1. a-InGaZnO₄ (low density, 5.53 g/cc), O atom (bonded to 2 Ga and 1 Zn; 3.37 Å from the defect) at an O vacancy (charge 0; the missing O was bonded to 1 In, 1 Ga and 1 Zn; nearest metals Ga at 1.5 Å, Zn at 1.7 Å, In at 2.1 Å, Ga at 2.8 Å and Ga at 3.3 Å): HSE06 on r²SCAN geometries (remark: such values missed their lab check; a learned potential made the glass) C_Q (e²qQ/h) of ¹⁷O -4.91 MHz